HSE03 run on Bi₂SSeTe, 2D sheet, under an in-plane biaxial strain of +0.75% finished: theoretical minimum vertical band gap = 1.764 eV